crystal  space group  case  method  remark  result
LaAlO3  -  neutral O vacancy, rhombohedral, charge 0  hybrid DFT (HSE06)  this method missed its lab check  E_f (μ = 1/2 E(O₂), free molecule) 6.48 eV
bismuth titanium oxide (Bi₁₂TiO₂₀)  I23  vacant oxygen site, growth environment most conducive to this defect, lattice site 8c (0.4, 0.4, 0.4)  r2SCAN with HSE06 band edges  further charges may be stable  defect formation energy E^f for a mid-gap Fermi level 0.25 eV